Q: What does r²SCAN+rVV10 give for Ca19Pb3HgSn6As8Se16 [R-3m]?
A: The theoretical density is 4.85 g/cm3 and the E_coh is 4.22 eV atom⁻¹.

Task: estimate the r²SCAN+U result for LiMg₇Mo₁₆O₃₂ [P1].
Answer: net spin moment 0.02 μB/atom

Q: What does DFT-r2SCAN give for Cu4ZnS3 [I-4m2]?
A: The volume per atom is 15.7 Å3/atom.

Task: estimate the r²SCAN+rVV10 result for KSc₃Te₄ [P3̄m1].
Answer: ΔH_f -1.42 eV atom⁻¹

Q: What does DFT-r2SCAN give for NaCrTiO₄ [Pmmn]?
A: The theoretical density is 3.71 g/cm3, the formation energy with respect to competing phases is 21 meV/atom and the E_coh is 5.67 eV atom⁻¹.

Task: estimate the DFT-r2SCAN result for KGaTi₃O₈ [P2/m].
Answer: bulk elastic modulus 141 GPa

Q: What does PBEsol, with faces that a learned potential relaxed and DFT didn't give for ScZr₂Pt₂ [I4/mmm]?
A: The 5 nm particle formation energy from slabs optimized with a machine learning potential rather than DFT is -0.644 eV atom⁻¹.

Task: estimate the DFT-PBEsol result for Rh₃Hg₂P [P4₁32].
Answer: ΔH_f -0.29 eV atom⁻¹

Task: estimate the DFT-r2SCAN result for Ni3Cu [Pm-3m].
Answer: net spin moment 0.43 μB/atom

Task: estimate the DFT-r2SCAN result for CrSnF₇ [C222₁].
Answer: bulk elastic modulus 59 GPa

Task: estimate the r²SCAN+rVV10 result for Cs₂SnWN₄ [Imm2].
Answer: net spin moment 0.00 μB/atom

Task: estimate the DFT-r2SCAN result for Ta₇Ni₁₈Pd₃ [Pmmn].
Answer: bulk elastic modulus 240 GPa

Q: What does DFT-r2SCAN give for TaNbAuC [R3̄m]?
A: The theoretical density is 13.42 g/cm3, the formation energy with respect to competing phases is 8 meV/atom, the E_coh is 6.85 eV atom⁻¹ and the density of states at the Fermi energy is 0.58 per eV per atom.

Task: estimate the r²SCAN+rVV10 with independent particles and HSE06's gap, where absorption reaches 1 per μm result for Cu₂SiSe₃ [Cmc2₁] (gap: HSE06, wavelength: 589, thickness: 500) (remark: by direct transitions alone, 0.09 eV above the indirect gap).
Answer: absorption onset (α = 1 μm⁻¹) 1.84 eV

Q: What does DFT-r2SCAN give for Ti₄Si₃As₅(001) surface [P4̄2m]?
A: The work function Φ is 5.10 eV.

Q: What does DFT-r2SCAN give for the Hᵢ defect in TaVC₂ [I4₁/amd]?
A: The E_b of one added H atom is -1.45 eV, the change in cell volume induced by one extra hydrogen atom is 3.8 Å^3 and the M_tot(host cell + one H atom) − M_tot(host cell) is 0.05 μ_B.